DFT results

Formula; Symmetry; Case; Functional; Remark; Result
InGaPAs; Cm, no. 8; (010) facet, 10.3 Å film; PBE; -; ionization energy 5.0 eV
RuSe2; Pnnm; (100) surface, 7.4 Å film; PBE; -; surface energy 1.5 J/m2
MoSi2-type Hf2Cu; -; (100) facet, 6.3 Å film; PBE; doubtful: it includes the strain energy of another functional's geometry; surface energy 2.1 J/m2
In4Se3S; Cm, no. 8; -; LDA; doubtful: the gap is so narrow that the bands may be inverted; mean electron effective mass 0.05 m_e